DFT results

| formula | space group | case | functional | remark | result |
|---|---|---|---|---|---|
| In<sub>2</sub>GaAlN<sub>4</sub> | Imm2, No. 44 | (001) biaxial strain, ε<sub>∥</sub> = +2%, ε<sub>⊥</sub> = 0 | GGA-PBEsol | doubtful: the gap is so narrow that the bands may be inverted | hole effective mass (harmonic mean over directions) 0.739 m_0 |
| CaSnSeO<sub>6</sub> | P312, No. 149 | - | GGA-PBEsol | - | C<sub>13</sub> 53.58 GPa; C<sub>33</sub> 118.1 GPa; C<sub>44</sub> 43.31 GPa; Poisson's ratio (Voigt–Reuss–Hill average) 0.287; polycrystalline longitudinal sound velocity 6.063 km/s; aggregate shear-wave velocity V<sub>S</sub> 3.311 km/s |
| RuCo<sub>2</sub>GeSi<sub>2</sub> | Amm2, No. 38 | ε = +2% along [001], all other strain components zero | r²SCAN | - | electronic density of states near the Fermi level (within about 0.2 eV) 0.229 states/eV per atom; spin polarization ratio near the Fermi energy 31.88 %; max. atomic spin moment m<sub>s</sub> 1.057 μB; energy relative to the unstrained structure 4.331 meV/atom; uniaxial stress (tension positive) 5.736 GPa |
| NbCo<sub>3</sub>NiAg | R3m, No. 160 | at a pressure of 4 GPa | GGA-PBEsol | - | electronic density of states near the Fermi level (within about 0.2 eV) 1.063 states/eV per atom; spin polarization ratio near the Fermi energy -42.92 %; max. atomic spin moment m<sub>s</sub> 0.820 μB |
| Nb11W | Immm | +1.5% uniaxial strain along [010], other dimensions held | HSE | - | theoretical energy gap 0.00 eV |
| C2N2Te3 | Pnma | - | LDA | - | isotropic shear modulus μ (Hill approximation) 7.96 GPa; Hill Young's modulus E<sub>H</sub> 20.24 GPa; Poisson's ratio (Voigt–Reuss–Hill average) 0.271 |
| Rb<sub>2</sub>FeSe<sub>2</sub> | Ibam, No. 72 | - | HISS | doubtful: it relaxed to a cell whose proportions differ from the given one's by over 8% | net magnetization 0.80 μ_B/atom |
| TlNO<sub>2</sub> | P3<sub>1</sub>21, No. 152 | - | SG4 | - | electron effective mass 1.04 m_0 |
| Sb<sub>5</sub>Ga<sub>2</sub>P<sub>6</sub>As | R3m, No. 160 | - | SevenNet-l3i5 (machine-learned potential) | - | formation energy 0.01 eV/atom |
| monoclinic CaGe<sub>2</sub>O<sub>5</sub> | - | - | GGA-PBEsol | - | theoretical energy gap 2.69 eV |
| Ba4SbTe2F | I4/mmm | - | PET-MAD-S 1.6+D3(BJ) (machine-learned potential) | - | average volume per atom 40.2 Å³/atom |
| Li2Tl2SiS6 | Cc | - | SOGGA | - | hole effective mass (harmonic mean over directions) 1.068 m_0 |